Simulation summary

formula  symmetry  case  theory  remark  result  experiment
rhombohedral PbZrTe3  R3m, No. 160  -  rev-vdW-DF2  -  cell volume per atom 32 Å³/atom  -
cubic magnesium orthotitanate (Mg2TiO4)  Fd-3m, No. 227  fixed Mg2SiO4 cell  PBE  -  lowest optical phonon frequency at Γ (imaginary shown as negative) 203.5 cm^-1; ε∞ (isotropic average) 3.731; zero-frequency electronic refractive index (directional average) 1.932; birefringence Δn (ne − no) 0.000  unstrained Mg2TiO4 (cubic, Fd-3m): refractive index = 1.959 (at 589 nm)
Cs2TlBiBr6  Fm-3m  -0.75% biaxial strain in the (001) plane  SevenNet-l3i5+D3(BJ) (machine-learned potential)  -  strain energy Es 0.646 meV atom⁻¹; mean in-plane stress (negative in compression) -0.341 GPa  -
rhombohedral ordered CdGe0.5Si0.5O3  R3, No. 146  -  MACE-MPA-0 (machine-learned potential)  -  ΔEf -1.9 eV/atom  -
Sc2Ge2Te5  P-3m1  -  PBE  doubtful: it includes the strain energy of another functional's geometry  ΔEf -0.7 eV/atom  -
trigonal Ta3VS8  P3m1, No. 156  -  MACE-MPA-0 (machine-learned potential)  doubtful: it includes the strain energy of another functional's geometry  ΔEf -1.0 eV/atom  -
CsMgF3  Pm-3m  +1.5% uniaxial strain along [111]  PBE  -  cell volume per atom 16 Å³/atom  -
trigonal GST-225  -  +1% uniaxial strain parallel to [1-100]  LDA  -  calculated energy band gap 0.2 eV  unstrained Ge2Sb2Te5 (hexagonal, P-3m1): optical gap = 0.5 eV